Computed values

alpha-LFP / HSE06+D3 (remark: D3 may have made this false) / low-frequency dielectric constant: 8.1